Computed values

We ran LDA on Rh2Al3 (#70) (remark: doubtful: it includes the strain energy of another functional's geometry) and found that its energy relative to the I4/mmm structure is 28.04 meV/atom.